Formula & Symmetry & Method & Result \\
\hline
Ba4Ag2In & R-3m, rhombohedral & r2SCAN & 5d-projected local density of states at the Fermi level per eV per barium atom 0.58; 4d-projected local density of states at the Fermi level per eV per silver atom 0.028; 5s-projected local density of states at the Fermi level per eV per indium atom 0.019; 5p-projected local density of states at the Fermi level per eV per indium atom 1.32 \\
Gd4CoCd & F-43m, cubic & r2SCAN & magnetic moment per atom 0.00 Bohr magnetons per atom \\
La4Te3S4 & C2/m, monoclinic & r2SCAN + SOC & magnitude of the valence-band spin splitting 0.00 meV; valence-band spin-splitting constant 0.00 eV Å; conduction-band spin splitting Δc 0.00 meV; conduction-band spin-splitting coefficient α 0.00 eV Å \\
MgZr2Sn & P4/mmm, tetragonal & r2SCAN & unscreened intraband plasma energy 4.68 eV; minimum unscreened plasma energy over polarizations 4.04 eV; lowest plasmon excitation energy 15.53 eV; total solar absorptance of an opaque surface 45 %; luminous transmittance T_lum for a 10 nm thin film 28 %; width of the energy range where the principal components of Re ε differ in sign 0.00 eV \\
Li2SiSeS2 & Cmc21 & r2SCAN & Li-site Vzz 0.094 ×10²¹ V/m²; lithium electric field gradient (EFG) asymmetry parameter 0.23; absolute value of eQV_zz/h at the lithium nucleus 0.091 MHz; highest NQR transition frequency for Li 0.046 MHz; Si-site Vzz -3.83 ×10²¹ V/m²; silicon electric field gradient (EFG) asymmetry parameter 0.75 \\
La3Ga2Ge2 & C2/m, monoclinic & r2SCAN & dNN(Ga–Ge) 2.47 Å; dNN(La–Ge) 3.12 Å; dNN(La–Ga) 3.21 Å \\
CoP3 & Im-3, cubic & r2SCAN & CIE L* 74; CIELAB red-green coordinate a* 0.00; b* value -3; C* 3 \\
Nb4C2BiS & P-6m2, hexagonal & r2SCAN & average Bader volume per Nb atom 13.1 Å³; average Bader volume per C atom 11.9 Å³; average Bader volume per Bi atom 26.7 Å³; average Bader volume per S atom 19.1 Å³ \\
PbMnPaO6 & C2, monoclinic & r2SCAN & density of states effective mass for electrons 1.5 mₑ; effective density of states in the conduction band at room temperature 4.7e+19 per cm³; energy offset of the next same-spin conduction band 0.21 eV; hole effective mass mh* 7.5 mₑ; density of states effective mass of holes 8.6 mₑ; effective density of states for holes at room temperature 6.4e+20 per cm³ \\
Na4VSe4 & P42/nmc, tetragonal & r2SCAN+rVV10 & μ_0M_s 0.052 T; spin polarization at the Fermi level 100 % \\
Sn5S2Br6 & C2/m, monoclinic & r2SCAN+rVV10 & effective mass of electrons in the layer plane 0.47 mₑ; density of states effective mass for electrons 0.87 mₑ; effective density of states in the conduction band at room temperature 2e+19 per cm³; ΔE to next CB 0.61 eV; hole effective mass mh* 1.2 mₑ; mh* (∥ layers) 2.5 mₑ \\
C6H18Si2Te & C2/c & r2SCAN+rVV10 & calculated E_gap 4.26 eV \\
CsTlSc2Br8 & R-3, rhombohedral & r2SCAN+rVV10 & conduction-band effective mass 9.10 mₑ \\
KSrFeF6 & P312, trigonal & r2SCAN+U & enthalpy of formation -3.23 eV per atom \\
C24H24MnN6O8S2 & P-1, triclinic & r2SCAN+rVV10 & C24 -1.1 GPa; C25 3.5 GPa; C26 -2.9 GPa; C34 -25.3 GPa; C35 28.8 GPa; C36 -9.8 GPa \\
Cr12P7 & P-6, hexagonal & r2SCAN & average QTAIM charge of Cr 0.79 e; average QTAIM charge of P -1.35 e \\
Cu2InGaO4 & P-3m1 & r2SCAN & average QTAIM charge of Cu 0.58 e; average QTAIM charge of In 1.95 e; average QTAIM charge of Ga 1.97 e; average QTAIM charge of O -1.27 e \\
Y3P2Se & P-3m1, trigonal & r2SCAN & average Bader volume per Y atom 15.3 Å³; average Bader volume per P atom 30.6 Å³; average Bader volume per Se atom 32.5 Å³ \\
Ba2MgWN4 & Pmmn, orthorhombic & HSE06 & calculated direct band gap 2.46 eV; calculated band gap in the presence of spin-orbit coupling 2.26 eV; calculated lowest direct energy gap with spin–orbit effects 2.47 eV \\
NaLiThS3 & P21/m, monoclinic & r2SCAN shifted to the HSE06 gap & energy at which direct absorption first reaches 1 per micrometre 3.62 eV; calculated excess of the optical onset over the energy gap 0.35 eV; energy at which direct absorption first reaches 10 per micrometre 4.06 eV; absorption coefficient at 589 nm from direct transitions 0.00 per μm; maximum theoretical PV efficiency for a 0.5-micrometer-thick absorber (direct absorption only) 0.8 % \\
Cs2PdPu3O12 & C2/m & r2SCAN & effective mass mn* for electrons 6° away from the a axis 1.4 mₑ; electron effective mass me* along the b direction 3.8 mₑ; effective electron mass at 6° to the ab-plane normal 9.4 mₑ \\
HfInH & P-6m2, hexagonal & r2SCAN & calculated E_gap 0.00 eV \\
ScNiAl4 & Pmma, orthorhombic & r2SCAN & Sc-site Vzz 2.65 ×10²¹ V/m²; scandium electric field gradient (EFG) asymmetry parameter 0.52; absolute value of eQV_zz/h at the scandium nucleus 14.1 MHz; highest NQR transition frequency for Sc 2.93 MHz; Ni-site Vzz 2.01 ×10²¹ V/m²; nickel electric field gradient (EFG) asymmetry parameter 0.48 \\
Al5O3N3 & Pmm2 & GW (G0W0 from r2SCAN) & calculated direct band gap 6.39 eV; renormalisation factor Z at the valence-band maximum 0.78; quasiparticle renormalization factor Z at the CBM 0.85 \\
Hf2Zn3Ga & Fmmm, orthorhombic & r2SCAN & average QTAIM charge of Hf 1.34 e; average QTAIM charge of Zn -0.61 e; average QTAIM charge of Ga -0.85 e \\
CaCu6Al5 & Fddd & r2SCAN & average Bader volume per Ca atom 13.3 Å³; average Bader volume per Cu atom 18.0 Å³; average Bader volume per Al atom 10.3 Å³ \\
C7H7NO3S & P-1 & HSE06 & calculated direct band gap 2.99 eV; calculated band gap in the presence of spin-orbit coupling 2.91 eV \\
Cs2WBr2Cl4 & I4/mmm, tetragonal & HSE06 & largest sphere-integrated W moment magnitude 1.22 Bohr magnetons \\
Ga27As25N2 & R3m, rhombohedral & r2SCAN & calculated E_gap 0.00 eV \\
CsPOS2 & Immm, orthorhombic & r2SCAN+rVV10 & 5p-projected electron count per Cs site in the occupied bands 6.0; Cs 5p-band center vs. VBM (occupied states) -7.04 eV; 3p-projected electron count per P site in the occupied bands 1.5; P 3p-band center vs. VBM (occupied states) -5.22 eV; 2p-projected electron count per O site in the occupied bands 4.8; O 2p-band center vs. VBM (occupied states) -5.25 eV \\
SrNiIrZn & R3m, rhombohedral & r2SCAN & C11 202 GPa; C12 95.3 GPa; C13 26.0 GPa; C33 113 GPa; C44 14.5 GPa; C14 10.0 GPa \\
Ni3Rh2Cu & Fddd & r2SCAN & average Bader volume per Ni atom 10.7 Å³; average Bader volume per Rh atom 14.5 Å³; average Bader volume per Cu atom 10.6 Å³ \\